Computed values

We ran MACE-MPA-0 (machine-learned potential) on Ag₃CuPt₈ (space group P-4m2, no. 115) (remark: doubtful: the cell and its end members may not have kept one structure) and found that its Pt₂Ag–Pt₂Cu mixing energy (Fd-3m endmembers as reference) is 0.855 meV atom⁻¹.